Calculated properties

At the vdW-DF3-opt2 level, CsCl-type ZrIr shows a local spin moment on Ir of 0.00 μB.